Calculated properties

reaction Ru(Cp)* + O* → Ru(cyclo[CCHCHCHCH])* + OH* on Ru(10-15) by RPBE//rev-vdW-DF2 (remark: this method puts whole depositions too far uphill) → reaction energy (each species adsorbed separately) 0.59 eV